DFT results

monoclinic ordered As0.5P1.5Bi [Cm, No. 8]; HSE06+D3(BJ); formation energy per atom: 0.15 eV/atom
In3GaN4 [P-43m]; DFT-LDA; formation energy per atom: -0.28 eV/atom